crystal; space group; theory; result
Ba3CoO5; No. 140; r²SCAN+U shifted to the HSE06 gap; "refractive index at 589 nm (across c) 2.24; refractive index at 589 nm (along c) 2.35"
C19H15F3N2; No. 2; r²SCAN+rVV10; volume 9.7 Å³ per atom